First-principles data

With DFT-HSE06, we obtain for Zn2V3MnO8 (R-3m) (-0.75% biaxial strain in the (0001) plane) a net magnetic moment μ of 0.7 Bohr magnetons per atom.
With DFT (LDA), we obtain for Cr2PdTe6 (P-31m) (at 2 GPa) a net magnetic moment μ of 0.5 Bohr magnetons per atom.
Calculations on wolframite-type nickel molybdate (P2/c) (-3% biaxial strain in the (001) plane) with PBEsol+U yield a net magnetic moment μ of 0.3 Bohr magnetons per atom.
Calculations on FeO2I (C2/m) with DFT-r2SCAN yield a net magnetic moment μ of 0.0 Bohr magnetons per atom.
Calculations on CaTaNbCo3 (I4/mmm) with DFT-r2SCAN yield a net magnetic moment μ of 0.5 Bohr magnetons per atom.
With DFT-PBEsol, we obtain for Fe13Ge3 (Pm-3m) (-0.75% uniaxial strain along [110]) a net magnetic moment μ of 1.5 Bohr magnetons per atom.
Calculations on NdScSb (I4/mmm) with DFT-HSE06 yield a net magnetic moment μ of 1.6 Bohr magnetons per atom.
Calculations on CoAu3 (Pm-3m) (on the lattice of CoPt3) with DFT-r2SCAN (remark: doubtful) yield a net magnetic moment μ of 0.5 Bohr magnetons per atom.
With DFT-r2SCAN, we obtain for Sr2IrO4 (P4/mmm) (-3% biaxial strain in the (100) plane, other dimensions held) a net magnetic moment μ of 0.0 Bohr magnetons per atom. As measured, unstrained Sr2IrO4 (I41/acd) has a saturation moment per atom of 0.0071 μB (polycrystal, 5 K, weak ferromagnet, moment at 70 kOe, vibrating sample magnetometer).
Calculations on CoPtCu5 (Cm) (+2% biaxial strain in the (001) plane, other dimensions held) with vdW-DF-cx yield a net magnetic moment μ of 0.2 Bohr magnetons per atom.
With AM05, we obtain for manganese tetraboride (MnB4) (Pnnm) (+3% biaxial strain in the (100) plane) a net magnetic moment μ of 0.1 Bohr magnetons per atom.
Calculations on CoPd3Pt3 (R3m) (spins ferromagnetic) with BEEF-vdW yield a net magnetic moment μ of 0.5 Bohr magnetons per atom.
With r²SCAN+D3(BJ), we obtain for ErTeBr (Pmmn) (on the lattice of ErSeBr) a net magnetic moment μ of 1.0 Bohr magnetons per atom.
With DFT (LDA), we obtain for Cr3GaTiSe8 (R3m) (spins up-up-down) a net magnetic moment μ of 0.2 Bohr magnetons per atom.
With HSE03, we obtain for MnFe2PtPd2 (P4mm) a net magnetic moment μ of 0.0 Bohr magnetons per atom.
Calculations on CoPt3Fe4 (C2/m) with DFT-r2SCAN yield a net magnetic moment μ of 1.9 Bohr magnetons per atom.
Calculations on Co3GeSi (Cmcm) (-1.6% biaxial strain in the (001) plane) with DFT-PBEsol yield a net magnetic moment μ of 0.3 Bohr magnetons per atom.
Calculations on L12 Fe3Ga (+2% uniaxial strain along [110], other dimensions held) with DFT-HSE06 yield a net magnetic moment μ of 2.0 Bohr magnetons per atom.
Calculations on Cu2CoCl4 (I-42m) with HSE03 yield a net magnetic moment μ of 0.4 Bohr magnetons per atom.
With DFT-PBEsol, we obtain for HfFeAs (P-62m) (remark: not the ground state) a net magnetic moment μ of 0.4 Bohr magnetons per atom.
Calculations on Sc2TiVO6 (R3) with DFT-PBEsol (remark: not the ground state) yield a net magnetic moment μ of 0.3 Bohr magnetons per atom.
Calculations on MnFeNi4 (Pmmm) with DFT-PBEsol yield a net magnetic moment μ of 1.0 Bohr magnetons per atom.
Calculations on PdPtFeTe6 (P312) with MS-B86bl yield a net magnetic moment μ of 0.0 Bohr magnetons per atom.
Calculations on BaLuCuFeO5 (P4mm) (-0.75% uniaxial strain along [110]) with MS-PBEl (remark: not the ground state) yield a net magnetic moment μ of 0.5 Bohr magnetons per atom.